Computed values

r²SCAN run on RhGeSbO6 (#163) finished: Pugh ratio (K/G) = 1.80, longitudinal sound velocity v_L = 7.33 km/s, v_t = 4.14 km/s, average speed of sound = 4.61 km/s, Θ_D = 627 K, minimum lattice thermal conductivity κ_min = 1.8 W/(m K)
r²SCAN run on NaCr5Se8 (#12) finished: Pugh ratio (K/G) = 1.81, longitudinal sound velocity v_L = 4.17 km/s, v_t = 2.36 km/s, average speed of sound = 2.62 km/s, Θ_D = 281 K, minimum lattice thermal conductivity κ_min = 0.64 W/(m K)
r²SCAN run on Sc2Hf3Co2 (#12) (remark: metallic, and in good metals electrons carry most of the heat) finished: Pugh ratio (K/G) = 2.00, longitudinal sound velocity v_L = 4.24 km/s, v_t = 2.32 km/s, average speed of sound = 2.59 km/s, Θ_D = 287 K, minimum lattice thermal conductivity κ_min = 0.69 W/(m K)
r²SCAN+rVV10 run on Tl3AgTe2 (#14) finished: Pugh ratio (K/G) = 2.87, longitudinal sound velocity v_L = 2.22 km/s, v_t = 1.08 km/s, average speed of sound = 1.22 km/s, Θ_D = 116 K, minimum lattice thermal conductivity κ_min = 0.25 W/(m K)
r²SCAN+rVV10 run on Ba3Cd2As4 (C2/m) (remark: metallic, and in good metals electrons carry most of the heat) finished: Pugh ratio (K/G) = 1.67, longitudinal sound velocity v_L = 3.76 km/s, v_t = 2.17 km/s, average speed of sound = 2.41 km/s, Θ_D = 232 K, minimum lattice thermal conductivity κ_min = 0.47 W/(m K)
r²SCAN run on Mg3Rh (P63cm) (remark: metallic, and in good metals electrons carry most of the heat) finished: Pugh ratio (K/G) = 2.44, longitudinal sound velocity v_L = 5.27 km/s, v_t = 2.71 km/s, average speed of sound = 3.04 km/s, Θ_D = 342 K, minimum lattice thermal conductivity κ_min = 0.85 W/(m K)
r²SCAN run on Ca2Ag3RuO6 (#12) finished: Pugh ratio (K/G) = 3.46, longitudinal sound velocity v_L = 5.05 km/s, v_t = 2.31 km/s, average speed of sound = 2.60 km/s, Θ_D = 314 K, minimum lattice thermal conductivity κ_min = 0.89 W/(m K)
r²SCAN run on Cu2ZnB2O6 (#14) finished: Pugh ratio (K/G) = 2.00, longitudinal sound velocity v_L = 5.32 km/s, v_t = 2.92 km/s, average speed of sound = 3.25 km/s, Θ_D = 447 K, minimum lattice thermal conductivity κ_min = 1.3 W/(m K)